Computed values

| crystal | space group | functional | result |
|---|---|---|---|
| In7PAs6 | No. 146 | r2SCAN | lattice parameter a 11.37 Å; c 10.53 Å; volumetric mass density 5.426 g/cm^3; nearest-neighbor distance averaged over all atoms 2.615 Å |
| Ba | No. 225 | LDA | DOS near EF (about ±0.4 eV) 1.306 states/eV per atom; energy relative to the body-centred cubic (bcc) structure 85.25 meV per atom |